hexagonal NaKRbSb in P63mc by PET-MAD-S 1.6+D3(BJ) (machine-learned potential) (remark: without LO-TO splitting) -> highest-frequency Γ mode without LO–TO splitting 152 cm^-1
cubic BiCu3S4 in P-43m by MACE-MPA-0 (machine-learned potential) (remark: without LO-TO splitting) -> highest-frequency Γ mode without LO–TO splitting 261 cm^-1
orthorhombic Ni2Mn in Immm by SevenNet-l3i5 (machine-learned potential) (remark: not the ground state; without LO-TO splitting) -> highest-frequency Γ mode without LO–TO splitting 242 cm^-1
rhombohedral Be3Cd5Se6Te2 in R3m by PET-MAD-S 1.6 (machine-learned potential) (remark: without LO-TO splitting) -> highest-frequency Γ mode without LO–TO splitting 551 cm^-1
monoclinic CuGeF4 in C2/c by DFT (PBEsol) (remark: without LO-TO splitting) -> highest-frequency Γ mode without LO–TO splitting 497 cm^-1
tetragonal Li3PSe4 in I-42m by vdW-DF3-opt1 (remark: without LO-TO splitting) -> highest-frequency Γ mode without LO–TO splitting 418 cm^-1
tetragonal In3ZnCo4 in P4/mmm by hybrid DFT (HSE06) (remark: without LO-TO splitting) -> highest-frequency Γ mode without LO–TO splitting 231 cm^-1
hexagonal Al3Ga2B3N8 in P-6m2 by MACE-MPA-0+D3(BJ) (machine-learned potential) (remark: without LO-TO splitting) -> highest-frequency Γ mode without LO–TO splitting 1134 cm^-1